{"formula": "Ta2WS6", "sg": "Cm", "xc": "optB88-vdW", "remark": "doubtful: it includes the strain energy of another functional's geometry", "ΔHf [eV atom⁻¹]": -1.20}
{"formula": "Tl2Pt4P3I3", "sg": "P3m1", "xc": "PET-OMAD-S (machine-learned potential)", "ΔHf [eV atom⁻¹]": -0.26}
{"formula": "Al5GaPSb5", "sg": "Pm", "xc": "vdW-DF-C09", "remark": "doubtful: it includes the strain energy of another functional's geometry", "ΔHf [eV atom⁻¹]": -0.17}
{"formula": "vanadium(IV) sulfide (VS2)", "sg": "P-3m1", "xc": "MACE-MPA-0 (machine-learned potential)", "remark": "doubtful: it includes the strain energy of another functional's geometry", "ΔHf [eV atom⁻¹]": -0.81}